DFT (r2SCAN) predicts that the (111) facet of tetragonal Co4 Ta1 Ti5 [P4/mmm] has a surface energy per unit area of 2.43 J m⁻².
DFT (r2SCAN) gives the (103) facet of tetragonal Mg1 Mn2 S4 [I4_1/amd] a surface energy per unit area of 0.50 J m⁻².
DFT (r2SCAN) predicts that the (110) facet of cubic Ge13 Rh4 Y3 [Pm-3n] has a surface energy per unit area of 1.02 J m⁻².
DFT (r2SCAN) predicts that the (10-11) facet of 19H-carborundum (remark: may be polar) has a surface energy per unit area of 3.65 J m⁻². In experiments on SiC (phase not stated), the mean surface energy is 2.8 J/m² (ceramic).
DFT (r2SCAN) gives the (010) facet of monoclinic Li1 Na1 O6 V2 [C2/c] a surface energy per unit area of 0.42 J m⁻².
DFT (r2SCAN) predicts that the (112) surface of Fe5GeB2 [I4/mcm] has a surface energy per unit area of 2.07 J m⁻².
DFT (r2SCAN) predicts that the (100) facet of B2 ruthenium monoaluminide [Pm-3m] has a surface energy per unit area of 2.80 J m⁻².
DFT (r2SCAN) predicts that the (011) surface of Ca2AlVO5 [Ima2] has a surface energy per unit area of 1.46 J m⁻².